Simulation summary

Compound	System	Theory	Remark	Ge-H Wiberg bond order (bond to the leaving group)	Intrinsic atomic orbital charge on the central Ge [e]	Intrinsic atomic orbital charge on the leaving H [e]	Ge-O Wiberg bond order (forming bond)
transition state in the aqueous oxidation of the Ge-H bond of GeH3-H by H2O2 with HCl	3 further explicit waters, etchant at 1 mol/L, its parts already together, one-step oxidation; at this point: Ge-O forms, H-O forms, Ge-H breaks and O-O breaks	ωB97M-V/SMD//B3LYP-D4	probably too high, as this functional overestimates saddles with a long O-O bond	0.68	0.49	-0.01	0.12